Simulation summary

crystal; space group; system; method; remark; surface energy σ [J/m²]
(0 1 1)-oriented Li3Cu13 surface; Amm2; -; r2SCAN; -; 1.28
Li5Hf3Se8; R-3m; (01-15) surface; r2SCAN+rVV10; -; 0.62
BaCd2O3; Pmmn; (031) surface; r2SCAN+rVV10; -; 1.03
(0 2 1)-oriented BaAuO2 surface; C2/m; -; r2SCAN; -; 0.63
(10-11)-oriented Th2NbB6C3 surface; P6/mmm; -; PBEsol; -; 2.19
(1 0 0)-oriented K2AuP surface; Cmcm; -; r2SCAN+rVV10; -; 0.41
(1 0 1)-oriented Ga2SbP surface; I-42d; -; r2SCAN+rVV10; -; 1.02
B2 CoAl; Pm-3m; (110) surface; r2SCAN; -; 2.39
(01-12)-oriented ErMg3Ni8 surface; R3m; non-spin-polarized; r2SCAN; -; 1.86
(11-22)-oriented Zr5Sb4 surface; P6_3/mcm; -; r2SCAN; -; 0.91
(01-15)-oriented Mg2RhCu3 surface; R-3m; -; r2SCAN; -; 1.48
(21-34)-oriented NaInSe2 surface; R-3m; -; r2SCAN+rVV10; -; 0.51
Sr3BiN; Pm-3m; (210) surface; r2SCAN; -; 0.83
Ca2Mg(BO3)2; C2/m; (001) surface; r2SCAN; -; 0.73
(0 0 1)-oriented La3NiZn3 surface; Imm2; non-spin-polarized; r2SCAN; -; 0.60
(0 1 0)-oriented olivine-type calcium thiosilicate surface; -; -; r2SCAN; -; 0.66
(1 1 4)-oriented CuIn3Sb2Te2 surface; P-4m2; -; r2SCAN; -; 0.38
(1 0 3)-oriented Co3Ga2Sn2 surface; Immm; -; r2SCAN; -; 1.06
(0001)-oriented RbK2Ag3P2 surface; R-3m; -; r2SCAN+rVV10; may be polar; 0.56
C15H8O2NF3; Cc; (20-1) surface; r2SCAN+rVV10; -; 0.15
(1 0 1)-oriented Rb2Li2SiO4 surface; P-1; -; r2SCAN; -; 0.40
AgMg2AlSe4; I-42m; (001) surface; r2SCAN; -; 0.65
LiYRuH6; F-43m; (110) surface; r2SCAN; -; 0.95
(1 0 0)-oriented Li2SrSiS4 surface; I-42m; -; r2SCAN; -; 0.50